HSE06 predicts that rhombohedral K$_3$Rb$_3$S$_2$Se$_3$Te in R3 (under uniaxial strain of +1.5% in the [1$\bar{1}$00] direction) has a computed minimum direct band gap of 2.087 eV, an elastic strain energy of 0.554 meV/atom and a uniaxial tensile stress (negative in compression) of 0.316 GPa.

r2SCAN0 gives PbTa2O6 in P4/mmm a computed minimum direct band gap of 4.905 eV.